Calculated properties

PBEsol on HSE06 geometries predicts that In on Si's site next to interstitial Ni in diamond cubic Si (Fd-3m) (charge 0, spin 1/2, about Cs symmetry, nucleus: Si with 1 Ni at 2.27 Å and 4 Si at 2.34 to 2.45 Å, 2.27 Å from the atom with the most spin) has a ∫(ρ↑ − ρ↓) dV over the atom's Voronoi cell of 0.051 electrons.

PBEsol on HSE06 geometries predicts that a F–H defect pair ($\mathrm{F_{O}}$–$\mathrm{H_{i}}$) in cubic yttrium(III) oxide (Ia$\bar{3}$) (charge -1, spin 1/2, about C1 symmetry, nucleus: Y with 6 O at 2.24 to 2.38 Å, 3.66 Å from the atom with the most spin) has a ∫(ρ↑ − ρ↓) dV over the atom's Voronoi cell of 0.131 electrons.

HSE06 gives Al on Zr's site next to interstitial H in monoclinic ZrO2 (P21/c) (charge -1, spin 1/2, about C1 symmetry, nucleus: Zr with 7 O at 2.07 to 2.32 Å, 3.32 Å from the atom with the most spin) (remark: this charge is never the stable one) a ∫(ρ↑ − ρ↓) dV over the atom's Voronoi cell of 0.075 electrons, a s-projected spin magnetization within the atom's PAW sphere of 0.004 electrons and a N$_{d}$↑ − N$_{d}$↓ in the atom's PAW sphere of 0.052 electrons.

DD-PBE0 on HSE06 geometries gives Co at the Si position ($\mathrm{Co_{Si}}$) in Si$_{2}$N$_{2}$O (disilicon dinitride oxide) (Cmc2$_{1}$) (charge -2, spin 3/2, about C1 symmetry, nucleus: Co with 1 O at 1.87 Å and 3 N at 1.95 to 1.96 Å, part of the defect and with the most spin) a ∫(ρ↑ − ρ↓) dV over the atom's Voronoi cell of 2.697 electrons.

HSE06 gives B on Si's site next to Cl on C's site in 4H-SiC (P63mc) (4H polytype, charge -1, spin 1/2, on the hexagonal site of C and the quasi-cubic site of Si, about C1 symmetry, nucleus: Si with 3 C at 1.83 to 1.84 Å and 1 Cl at 2.44 Å, with the most spin) a ∫(ρ↑ − ρ↓) dV over the atom's Voronoi cell of 0.306 electrons, a s-projected spin magnetization within the atom's PAW sphere of 0.014 electrons, a site-projected net spin of p character (PAW sphere) of 0.120 electrons and a N$_{d}$↑ − N$_{d}$↓ in the atom's PAW sphere of 0.018 electrons.

PBEsol on HSE06 geometries predicts that Re at the Si position ($\mathrm{Re_{Si}}$) in β-silicon nitride (P6$_{3}$/m) (charge +1, spin 1, about Cs symmetry, nucleus: Re with 4 N at 1.85 to 1.94 Å, part of the defect and with the most spin) has a ∫(ρ↑ − ρ↓) dV over the atom's Voronoi cell of 1.209 electrons.

HSE06 predicts that F on O's site next to Y on Zr's site in HfZrO4 (Pc) (polar orthorhombic phase, Hf and Zr in alternate (001) planes, charge -1, spin 1/2, on the O site with 1 Hf and 2 Zr at a mean 2.11 Å, about C1 symmetry, nucleus: Zr with 6 O at 2.11 to 2.40 Å and 1 F at 2.19 Å, with the most spin) (remark: this charge is never the stable one) has a ∫(ρ↑ − ρ↓) dV over the atom's Voronoi cell of 0.474 electrons, a s-projected spin magnetization within the atom's PAW sphere of 0.042 electrons, a site-projected net spin of p character (PAW sphere) of -0.001 electrons, a N$_{d}$↑ − N$_{d}$↓ in the atom's PAW sphere of 0.363 electrons and a f-orbital spin population in the atom's PAW sphere of 0.001 electrons.

r2SCAN on HSE06 geometries predicts that Sb at the La position ($\mathrm{Sb_{La}}$) in A-type lanthanum(III) oxide (charge +1, spin 1/2, about C3v symmetry, nucleus: La with 7 O at 2.38 to 2.78 Å, 5.3 Å from the atom with the most spin, mean of 3 alike) (remark: this charge is never the stable one) has a ∫(ρ↑ − ρ↓) dV over the atom's Voronoi cell of 0.000 electrons.

PBEsol on HSE06 geometries gives a C–N defect pair ($\mathrm{C_{O}}$–$\mathrm{N_{O}}$) in ferroelectric orthorhombic hafnium dioxide (charge 0, spin 1/2, on the O site with 4 Hf at a mean 2.18 Å and the O site with 4 Hf at a mean 2.18 Å, about C1 symmetry, nucleus: Hf with 6 O at 2.02 to 2.22 Å and 1 N at 2.41 Å, 3.62 Å from the atom with the most spin) (remark: the electron may be partly the host's own) a ∫(ρ↑ − ρ↓) dV over the atom's Voronoi cell of 0.027 electrons.

HSE06 gives a vacancy–H defect pair ($\mathrm{V_{P}}$–$\mathrm{H_{i}}$) in zinc-blende gallium(III) phosphide (F$\bar{4}$3m) (charge -1, spin 1/2, about Cs symmetry, nucleus: Ga with 1 H at 1.59 Å and 3 P at 2.35 to 2.38 Å, 3.75 Å from the atom with the most spin) a ∫(ρ↑ − ρ↓) dV over the atom's Voronoi cell of 0.035 electrons, a s-projected spin magnetization within the atom's PAW sphere of 0.019 electrons and a site-projected net spin of p character (PAW sphere) of 0.032 electrons.

DD-PBE0 on HSE06 geometries gives Os at the Ga position ($\mathrm{Os_{Ga}}$) in zinc-blende gallium(III) arsenide (charge 0, spin 1/2, about C3v symmetry, nucleus: Ga with 4 As at 2.45 to 2.46 Å, 4.09 Å from the atom with the most spin, mean of 3 alike) (remark: sensitive to the k-mesh) a ∫(ρ↑ − ρ↓) dV over the atom's Voronoi cell of 0.036 electrons.

HSE06 predicts that W at the Ti position ($\mathrm{W_{Ti}}$) in rutile (titania) (charge 0, spin 1, about Cs symmetry, nucleus: Ti with 6 O at 1.88 to 2.01 Å, 2.89 Å from the atom with the most spin) has a ∫(ρ↑ − ρ↓) dV over the atom's Voronoi cell of 0.060 electrons, a s-projected spin magnetization within the atom's PAW sphere of 0.001 electrons and a N$_{d}$↑ − N$_{d}$↓ in the atom's PAW sphere of 0.060 electrons.

r2SCAN on HSE06 geometries gives a P–Ti defect pair ($\mathrm{P_{Si}}$–$\mathrm{Ti_{Hf}}$) in hafnon (hafnium orthosilicate) (charge -2, spin 1/2, about C1 symmetry, nucleus: Ti with 7 O at 2.05 to 2.55 Å, part of the defect and with the most spin) a ∫(ρ↑ − ρ↓) dV over the atom's Voronoi cell of 0.921 electrons.

PBEsol on HSE06 geometries gives Mn at the Sn position ($\mathrm{Mn_{Sn}}$) in rutile stannic oxide (P4$_{2}$/mnm) (charge -1, spin 2, about C2h symmetry, nucleus: Sn with 6 O at 2.04 to 2.08 Å, 3.69 Å from the atom with the most spin, mean of 4 alike) a ∫(ρ↑ − ρ↓) dV over the atom's Voronoi cell of 0.007 electrons.

PBEsol on HSE06 geometries predicts that Co on Ge's site in rutile GeO2 (P42/mnm) (charge -2, spin 3/2, about D2h symmetry, nucleus: Co with 6 O at 2.01 Å, part of the defect and with the most spin) has a ∫(ρ↑ − ρ↓) dV over the atom's Voronoi cell of 2.550 electrons.

DD-PBE0 on HSE06 geometries gives a Ca–La defect pair ($\mathrm{Ca_{Al}}$–$\mathrm{La_{Al}}$) in alpha-aluminium oxide (R$\bar{3}$c) (charge 0, spin 1/2, about C1 symmetry, nucleus: Al with 6 O at 1.86 to 1.99 Å, 1.86 Å from the atom with the most spin) a ∫(ρ↑ − ρ↓) dV over the atom's Voronoi cell of -0.006 electrons.